Computed values

- tetragonal Ca2VO4 (I-42d), ferromagnetically ordered: LDA+U net magnetization 0.14 Bohr magnetons per atom
- tetragonal CaPbSeS (P4mm): LDA (remark: doubtful: it includes the strain energy of another functional's geometry) formation energy -1.37 eV atom⁻¹
- monoclinic Sn2BiGaSe2S3 (Cm): PET-OMat-S (machine-learned potential) lowest zone-center optical phonon frequency (negative if imaginary) -113.4 cm-1
- rhombohedral Ba2Au3 (R-3m): MACE-MPA-0 (machine-learned potential) volume per atom 33.5 Å³/atom
- trigonal Hg5PbS3Se3 (P3m1): r²SCAN (remark: doubtful) formation energy -0.23 eV atom⁻¹
- Rb2SrCaAsP (Pm), -1.5% uniaxial strain along [100]: HSE06 longest As bond length in the first coordination shell 3.398 Å, mean strain normal to the load axis 0.490 %
- tetragonal TlBi (I4/m): r²SCAN crystallographic density D_x 10.47 g/cm³, avg. NN distance r_NN 3.237 Å, lattice constant a 12.47 Å, lattice parameter c 3.372 Å, average nearest-neighbor distance at the 9-coordinate Tl site 3.448 Å
- tetragonal PtPd3Co4 (I4/mmm): GGA-PBEsol density of electronic states g(E) within roughly 0.2 eV on either side of the Fermi level 1.171 states/eV per atom, DOS spin polarization near E_F -74.74 %, largest local spin magnetic moment μ_spin 1.852 μB, orbital moment m_orb of the most strongly magnetic element 0.106 μB
- monoclinic calcium nitride (C2/m): HSE06 calculated band gap E_g 2.40 eV; vs measured: Ca3N2 (α, anti-bixbyite, Ia-3): band gap 1.55 eV
- monoclinic MgAgAlSe3 (Cm): evGW0@r2SCAN calculated band gap E_g 2.31 eV
- orthorhombic SrAg2SnS4 (I222), uniaxial strain ∥ [010]: -2.4%, transverse dimensions constant: HSE06 avg. NN distance r_NN 2.513 Å, d_min(Sr–first shell) 3.202 Å, longest Sr bond length in the first coordination shell 3.276 Å
- monoclinic Li2SnGeS4 (Cm), under biaxial strain of -1% in the (100) plane: LAK (remark: doubtful) reciprocal of the direction-averaged inverse hole effective mass 0.706 m_e